Computed values

At the DFT (LDA) level, neutral Mn on the Al site (Mn_Al) in YMn2Al2C (space group P4/mmm) (24-atom simulation cell, with respect to the elemental phases) (remark: doubtful: it includes the strain energy of another functional's geometry) shows a formation energy of 1.94 eV.